{"compound": "La2RuSe", "space_group": "P4/mmm", "method": "r²SCAN", "remark": "doubtful", "mean Fermi velocity [10⁵ m/s]": 3.240}
{"compound": "TiAuZn2", "space_group": "P4/mmm", "method": "GGA-PBEsol", "volume [Å³/atom]": 15.2}
{"compound": "RbMgSbI6", "space_group": "P312", "method": "MACE-MPA-0 (machine-learned potential)", "volume [Å³/atom]": 48.6}
{"compound": "GaIn4BAs6", "space_group": "Cm", "method": "GAM", "formation energy [eV/atom]": 0.07}
{"compound": "Ti6PdAs2", "space_group": "P-62m", "method": "GGA-PBEsol", "volume [Å³/atom]": 15.8}
{"compound": "IrNiSb", "space_group": "P4/nmm", "method": "GGA-PBEsol", "volume [Å³/atom]": 15.3}
{"compound": "RhCu2Al4", "space_group": "Cmmm", "method": "HSE", "remark": "doubtful: it includes the strain energy of another functional's geometry", "formation energy [eV/atom]": -0.58}
{"compound": "Sc2SiAl", "space_group": "Pmma", "method": "r²SCAN", "formation energy [eV/atom]": -0.52}